DFT results

ferroelectric o-phase (Pca21) Hf0.5Zr0.5O2 (001) layer between two grounded Pd (111) contacts, 8 cation planes thick, ordered alloy, fcc Pd strained to fit the film, abrupt single-domain model, polarization counted from cubic fluorite, at the interface that the polarization points away from
functional: r2SCAN+rVV10
remark: not checked against measurements; the electrode is strained by up to 5.4%
areal density of contacts from the film's Zr to the electrode's Pd: 11.4 per nm²
shortest length of contacts from the film's Zr to the electrode's Pd: 3.00 Å
mean length of contacts from the film's Zr to the electrode's Pd: 3.36 Å